DFT results

At the r2SCAN+U level, MnO8SnSr4 (P4/mmm, No. 123) shows a formation energy per atom of -2.70 eV/atom. According to GGA-PBE, BiFS (P213, No. 198) has a formation energy per atom of -1.24 eV/atom. At the GGA-PBE level, PbS4Tl2Zr (C2/c, No. 15) shows a formation energy per atom of -0.90 eV/atom. At the r2SCAN+rVV10 level, F6PuRb2 (R-3m, No. 166) shows a formation energy per atom of -3.47 eV/atom. At the r2SCAN+rVV10 level, BeMoN4Zn2 (I-4, No. 82) shows a formation energy per atom of -0.57 eV/atom. According to r2SCAN+rVV10, AuBiLi2 (F-43m, No. 216) has a formation energy per atom of -0.45 eV/atom. According to r2SCAN meta-GGA, NaScSe2 (R-3m) has a formation energy per atom of -1.84 eV/atom. At the HSEsol level, KSnCl3 (Pm-3m) shows a formation energy per atom of -1.41 eV/atom. At the r2SCAN+D4 level, Br3H2NP (P-1, No. 2) shows a formation energy per atom of -0.29 eV/atom. According to r2SCAN meta-GGA, C2NbSc (P4/mmm, No. 123) (NSP calculation) has a formation energy per atom of -0.70 eV/atom. At the PBE+U level, Co2F12Na5 (P1, No. 1) shows a formation energy per atom of -2.57 eV/atom. At the r2SCAN meta-GGA level, F6NbZr (Fm-3m, No. 225) shows a formation energy per atom of -3.38 eV/atom. According to r2SCAN meta-GGA, K2CuIO6 (P-3m1) has a formation energy per atom of -0.91 eV/atom. At the r2SCAN+U level, BaNiO4Si (Pna21, No. 33) shows a formation energy per atom of -2.67 eV/atom. According to HSE06 hybrid DFT, CeFe2LaO6 (Pmc21, No. 26) has a formation energy per atom of -2.74 eV/atom. At the r2SCAN+rVV10 level, CsCd2TlP2 (P4/nmm) shows a formation energy per atom of -0.25 eV/atom. According to r2SCAN+rVV10, AlH6O6Sc (R3, No. 146) has a formation energy per atom of -2.01 eV/atom. According to r2SCAN+U, CoCsF6Mn (C2/m, No. 12) has a formation energy per atom of -2.76 eV/atom. At the r2SCAN meta-GGA level, Cu4Zn3 (C2/m) shows a formation energy per atom of -0.09 eV/atom. At the HSEsol level, AlKTe2 (I-42d, No. 122) shows a formation energy per atom of -0.88 eV/atom. According to r2SCAN+rVV10, tin(II) iodide (P-3m1, No. 164) has a formation energy per atom of -0.52 eV/atom. Experiment gives SnI2 (C2/m) a formation enthalpy of -149 kJ/mol (298 K). At the r2SCAN meta-GGA level, Hg3In6Ir2Li (P6/mmm, No. 191) shows a formation energy per atom of -0.08 eV/atom. At the GGA-PBE level, GdScCu4 (Pmma) shows a formation energy per atom of -0.24 eV/atom. At the r2SCAN+rVV10 level, BrFHg4O2 (Cc, No. 9) shows a formation energy per atom of -0.67 eV/atom. According to r2SCAN meta-GGA, ScPd6Be (P4/mmm) has a formation energy per atom of -0.49 eV/atom. At the r2SCAN+U level, Mn19O20Pb (I-4, No. 82) shows a formation energy per atom of -1.91 eV/atom. At the r2SCAN meta-GGA level, Mn3Sb2 (Ibam) shows a formation energy per atom of -0.16 eV/atom. According to r2SCAN meta-GGA, Au2MgNbSn2 (I-42d, No. 122) has a formation energy per atom of -0.19 eV/atom. According to r2SCAN meta-GGA, Y2MgGeO6 (P21/c) has a formation energy per atom of -3.14 eV/atom. At the r2SCAN meta-GGA level, LiAuF4 (C2/c) shows a formation energy per atom of -1.90 eV/atom. At the r2SCAN meta-GGA level, AgF6Tl (P4212, No. 90) shows a formation energy per atom of -1.55 eV/atom. At the r2SCAN+U level, CoLa2O4 (I4/mmm, No. 139) shows a formation energy per atom of -3.03 eV/atom.